r²SCAN+rVV10 predicts that LiTlMgZnS4 (I-4) has a formation energy of -1.02 eV per atom. DFT-PBEsol predicts that V2WCr2As4 (C2/m) has a formation energy of -0.37 eV per atom. r²SCAN+U predicts that Mg4NiO5 (Fdd2) has a density of 4.13 g/cm³ and an energy above competing phases of 77 meV/atom. DFT-r2SCAN predicts that Bi4Rh6O19 (P1) has a formation energy of -0.96 eV per atom. DFT-r2SCAN gives a TbGa3(20-21) slab (P6_3/mmc) a work function of 4.06 eV. r²SCAN+rVV10 gives K2La5In2Te6 (P-3m1) a volume of 35.3 Å³ per atom. r²SCAN+rVV10 gives a Ga2GeTe2(10-18) slab (P-3m1) (remark: may be polar) a surface energy of 0.54 J/m². DFT-r2SCAN gives MgCoGaO4 (Imma) a density of 5.20 g/cm³, an energy above competing phases of 21 meV/atom and a cohesive energy of 5.04 eV/atom. r²SCAN+rVV10 predicts that Cs2AgVSe4 (Fddd) has a bulk modulus of 18 GPa. DFT-r2SCAN predicts that VFeRuAl (F-43m) has a shear modulus of 144 GPa and a Young's modulus of 362 GPa. DFT-r2SCAN predicts that Y2ScTiGe2 (Cm) has a largest atomic moment of 1.12 μB, a magnetisation of 0.22 T, a size of the spin polarisation at Fermi level of 55 % and a lead of parallel spins over the best other order of 26 meV per magnetic atom. DFT-r2SCAN predicts that Co3Rh2Pd4 (Cm) has a formation energy of 0.03 eV per atom. the study of a defect (r²SCAN, against HSE06's band edges) gives H_i in Cu2SiSe3 (Cc) a defect's formation energy in mid-gap, under the growth that favours it of 1.47 eV. DFT-r2SCAN predicts that Pt5SnP (P4/mmm) has a formation energy of -0.41 eV per atom. DFT-HSE06 gives BaCu6HgIn6O14 (R-3) a calculated band gap of 1.68 eV. r²SCAN+rVV10 predicts that AlSbO4 (Pna2_1) has a bulk modulus of 227 GPa.